Calculated properties

| crystal | symmetry | method | computed bandgap energy [eV] |
|---|---|---|---|
| ordered Sn0.4375Ge0.1875Si0.375 | Pm | DFT-PBEsol | 0.0 |
| beta-tetraphosphorus pentasulfide | - | r²SCAN+D3(BJ) | 2.6 |